We ran DFT (r2SCAN) on an O atom (bonded to 3 In; 3.27 Å from the defect) at an O vacancy holding one H (charge -1; as H on metal; the missing O was bonded to 3 In and 1 Zn; nearest metals In at 1.7 Å, In at 2.1 Å, In at 2.5 Å, In at 2.7 Å and Zn at 3.7 Å) in amorphous In-Ga-Zn oxide (In:Ga:Zn = 3:1:2) (remark: such values missed their lab check; a learned potential made the glass; it may ionize in a larger cell; metals trap two of the electrons, and in HSE06 such forms are almost never as stable as charge +1) and found that its C_Q (e²qQ/h) of ¹⁷O is 4.26 MHz and its η (EFG) is 0.72.
We ran ωB97M-V/SMD//B3LYP-D4 with no outer waters on [Sn(NH$_3$)$_4$]²⁺ in aqueous solution (distorted seesaw, singlet) and found that its HOMO eigenvalue is -9.264 eV, its ε$_{LUMO}$ (orbital may be diffuse) is 0.669 eV, its continuum solvation energy is -862.9 kJ mol⁻¹ and its molecular dipole moment referenced to the center of mass is 8.30 D.
When an In atom (bonded to 6 O; 3.78 Å from the defect) at interstitial H (charge -1; as H on metal; nearest metals In at 1.8 Å, Ga at 1.9 Å, Ga at 2.5 Å, Ga at 2.8 Å and In at 3.8 Å) in a-InGaZnO$_4$ cooled at a rate of 3 × 10¹² K/s is calculated with DFT (r2SCAN) (remark: such values missed their lab check, which had only other elements; a learned potential made the glass; usually not the lowest form at this charge; includes a lasting rearrangement of the glass), the C_Q(¹¹⁵In) is -92 MHz and the η (EFG) is 0.10.
When an O atom (bonded to C, and to Mo of the surface) of intact adsorbed RuCpEt(CO)2 on Mo(110) (clean surface) (adsorbed at a surface density of 0.89 × 10¹⁴ per cm²) is calculated with r2SCAN+rVV10, the bond length d(O-C) is 1.26 Å, the interatomic distance of the O-Mo bond (adsorbate to substrate) is 2.18 Å and the z coordinate relative to the highest non-hydrogen atom of the slab without adsorbate is 2.2 Å.
We ran detailed balance with unit sticking on rev-vdW-DF2 on CH$_3$NCCH$_2$/Al$_3$Sc(111) with mixed Al/Sc termination (remark: this method missed its lab check on binding energies) and found that its log10 k$_{des}$(200 °C) in s⁻¹ is -7.8, its log10 k$_{des}$(300 °C) in s⁻¹ is -3.2 and its log10 k$_{des}$(400 °C) in s⁻¹ is 0.0.
We ran rev-vdW-DF2 on SiCl$_3$OCH(CH$_3$)$_2$ adsorbed on C54-TiSi$_2$(111) with Si termination (remark: this method missed its lab check on binding energies) and found that its harmonic free energy of adsorption at 10 Pa and 200 °C is 0.76 eV, its harmonic free energy of adsorption at 10 Pa and 300 °C is 1.02 eV and its harmonic free energy of adsorption at 10 Pa and 400 °C is 1.29 eV.
When an In atom (with a share of the trapped electrons; neighbours O at 2.17, 2.19, 2.23 and 2.28 Å; nearest metal Zn at 2.66 Å; 1.89 Å from the defect) at an O vacancy (charge 0; the missing O was bonded to 1 In, 1 Ga and 2 Zn; nearest metals Zn at 1.6 Å, In at 1.9 Å, Zn at 2.3 Å, Ga at 2.5 Å and Zn at 3.2 Å) in non-crystalline In–Ga–Zn oxide with [In]:[Ga]:[Zn] = 1:1:2 is calculated with r2SCAN ΔSCF (remark: not checked against measurements; a learned potential made the glass; it may ionize in a larger cell; includes a lasting rearrangement of the glass), the In 3d core-level shift (CLS) from the mean In binding energy in the pristine film is -0.55 eV.
When an O atom (bonded to 3 Ga; to 4 Ga without the defect; 2.88 Å from the defect) at an O vacancy holding one H (charge -1; as H on metal; the missing O was bonded to 2 Ga and 2 Zn; nearest metals Ga at 1.4 Å, Ga at 1.7 Å, Ga at 2.1 Å, Ga at 3.0 Å and Ga at 3.6 Å) in amorphous GaZnO_x (Ga/Zn = 5/1) is calculated with DFT (r2SCAN) (remark: not checked against measurements; a learned potential made the glass; metals trap two of the electrons, and in HSE06 such forms are almost never as stable as charge +1; without the cell's charged background, about 0.2 eV higher per unit of positive charge; with the core hole its sign may differ), the initial-state ΔBE(O 1s) vs. the O mean in the defect-free film is -0.29 eV and the defect-induced initial-state shift in the O 1s binding energy of the same atom is -0.11 eV.
We ran B2GP-PLYP-D3(BJ)//ωB97X-D3(BJ) on the gas-phase dissociative ionization e⁻ + AlMe2(OMe) → AlMe(OMe)⁺ + CH3 + 2 e⁻ (remark: not checked against measurements) and found that its E$_{th}$ (thermochemical, 0 K) is 9.76 eV.
We ran ωB97M-V/SMD//B3LYP-D4 with no outer waters on the neutral complex [Sb(H$_2$PO$_4$)(OH)$_2$(H$_2$O)$_2$] in water (roughly square pyramidal, singlet, ligand bound by 1 phosphoryl O, protonated at phosphoryl O ×2; ligand, in any protonation state: phosphate) and found that its Wiberg bond order from Sb to the ligand's phosphoryl O is 0.48, its lowest Wiberg index between antimony and a hydroxo ligand is 0.64, its maximum antimony–hydroxide bond order (Wiberg) is 0.66, its lowest Sb–OH2 Wiberg bond index is 0.12 and its largest Sb–water Wiberg bond order is 0.18.
We ran rev-vdW-DF2//r2SCAN+rVV10 on the reaction [C6H6N]* + HfCl4 → Cl* + [C6H6N]HfCl3 at a full inhibitor layer of aniline (bound by aniline + OH* → C6H6N* + H2O; 2.7 per nm²) on amorphous MoO$_3$ with an OH density of 4.1 nm⁻², as a model of native Mo oxide (1.46 nm² periodic slab model) (remark: not checked against measurements; from a constrained structure, not a true saddle; one patch of a glass that a learned potential made; the products lie above the transition state) and found that its saddle-point energy relative to the isolated reactants is 0.51 eV.
We ran LAK with a full core hole on r2SCAN geometries on an O atom (neighbours Ga at 1.86 Å (which has 5 O), Ga at 1.90 Å (5 O), Ga at 1.92 Å (5 O)) in Ga$_2$O$_3$ with an amorphous structure (undefected host, quenched structure no. 1, broadening width 1 eV, energies corrected to reproduce the experimental peak in ZnO) (remark: not checked against measurements; a learned potential made the glass) and found that its σ$_{peak}$ (O K-edge absorption, 1st of 2 peaks) is 1.30 Mb and its O K-edge XAS intensity at the top of peak 2 of 2 (as a cross section) is 0.83 Mb.
We ran DFT (r2SCAN) on Zn and Ti co-doped wurtzite AlN (16.7% and 16.7% of cation sites, respectively) ((0001) film, -2% biaxial strain, one Al$_{32}$Zn$_8$Ti$_8$N$_{48}$ SQS, single-domain) (remark: not checked against measurements) and found that its piezoelectric coefficient e$_{33}$ is 1.04 C/m², its piezoelectric coefficient e$_{31}$ is -0.64 C/m², its piezoelectric coefficient e$_{15}$ is -0.35 C/m² and its thin-film piezoelectric stress constant e31,f (clamped) is -1.01 C/m².
When Cu(CH$_3$)* → Cu* + CH$_3$* on the Cu(111) surface is calculated with rev-vdW-DF2 (remark: this method missed its lab check), the activation energy from the adsorbed reactant is 0.51 eV.
We ran rev-vdW-DF2//r2SCAN+rVV10 on the reaction HfCl4 → HfCl3* + Cl* at a full inhibitor layer of (dimethylamino)trimethylsilane (bound by SiMe3(NMe2) → SiC5H14N* + ½ H2; 0.9 per nm²) on bare NiSi(010) slab cut from the Pnma cell with b as its shortest edge (1.13 nm² periodic slab model) (remark: not checked against measurements; the slab has a lower form) and found that its saddle-point energy relative to the isolated reactants is -0.92 eV, its ΔE‡ (from the adsorbed state) is 0.47 eV, its shift of the transition-state energy by the inhibitor, inhibited less uninhibited surface, each at its best site is 0.39 eV and its ΔE$_{rxn}$ (separated reactants → adsorbed products) is -1.29 eV.
When an In atom (bonded to 7 O at 2.16 to 2.44 Å; 2.4 Å into the amorphous InGa3Zn2O8 from the interface) in a stack of all-amorphous HfO$_2$-on-InGa$_3$Zn$_2$O$_8$ stack is calculated with HSE06 ΔSCF (remark: atoms' shifts narrowly missed their lab check; one small model of the interface), the In 3d chemical shift from the average binding energy in the bulk-like region of the amorphous InGa$_3$Zn$_2$O$_8$ is 0.16 eV.
We ran DFT-PBEsol on polar Pca2₁ orthorhombic ZrO$_2$ (single-domain (011) epitaxial film at 0% in-plane biaxial strain, 1 ∥ long axis, 3 ∥ polarization defined relative to the fluorite phase) (remark: not checked against measurements) and found that its C$_{44}$ is 82 GPa, its C$_{55}$ is 85 GPa and its C$_{66}$ is 121 GPa.
We ran PW6B95-D3(BJ)//ωB97X-D3(BJ) on the gas-phase reaction Al(CH3CH(CH3)O)(CH3)2 + Si(NH2)4 → Al(CH3CH(CH3)O)(CH3)(NH2) + Si(CH3)(NH2)3 (second reactant: a molecular model of an amino group; surface modeled: silicon nitride) (remark: not checked against measurements; another of the model's groups binds in the highest saddle, which may lie too low) and found that its enthalpic barrier at 298 K from infinitely separated reactants along the singlet reaction path is 16.8 kJ mol⁻¹.
We ran r2SCAN+rVV10 on MoCl5 adsorbed on a full inhibitor layer of 3-hexyne (bound by hexyne + H* → C6H11*; 2.5 per nm²) on amorphous HfO$_2$ with 6.7 OH/nm² (1.19 nm² periodic slab model) (remark: one patch of a glass that a learned potential made; the adsorbed precursor is ionized, so this holds only at about one per cell) and found that its shortest Cl–H distance between the molecule and the surface (Cl in the molecule, H in the surface) is 2.12 Å, its height of the precursor Mo atom above the topmost heavy atom of the undisturbed layer is 0.1 Å and its Q$_{Bader}$(adsorbate) is -0.78 e.
We ran rev-vdW-DF2 on Y adsorbed on free-standing single-layer h-BN (remark: not checked against measurements) and found that its formation enthalpy of the neutral defect relative to hcp Y is 3.68 eV.
We ran DFT (r2SCAN) on fcc Ir(331) with a flat, clean surface (primitive surface cell) (remark: not checked against measurements) and found that its interband reflection fraction for electrons is 0.38.
We ran harmonic transition-state theory on rev-vdW-DF2 on Rh(CH$_2$CHCH$_2$)$_2$(CH$_2$CHCH)* dissociation into Rh(CH$_2$CHCH$_2$)$_2$* and CH$_2$CHCH* on the Al/Rh-terminated RhAl(110) surface (remark: this method missed its lab check on barriers) and found that its 200 °C forward rate constant, log10(k/s⁻¹) is 9.0, its 300 °C forward rate constant, log10(k/s⁻¹) is 9.9, its 400 °C forward rate constant, log10(k/s⁻¹) is 10.5 and its log10 k$_b$ (s⁻¹ per site, unit coverages) at 300 °C is 7.0.
We ran DFT (r2SCAN) on Sr$_2$LiGe$_3$ (space group Fmmm) (crystal structure from r²SCAN, cell edges a, b, c in order of increasing length) and found that its ⟨v$_F$⟩ is 3.33 ×10⁵ m/s.
When the reaction Mo(N(CH3)2)* → Mo* + N(CH3)2* on Mo/N-terminated β-Mo2N(001) is calculated with harmonic transition-state theory on rev-vdW-DF2 (remark: this method missed its lab check on barriers), the 200 °C forward rate constant, log10(k/s⁻¹) is 5.0, the 300 °C forward rate constant, log10(k/s⁻¹) is 6.4, the 400 °C forward rate constant, log10(k/s⁻¹) is 7.4 and the log10 k$_b$ (s⁻¹ per site, unit coverages) at 300 °C is 10.5.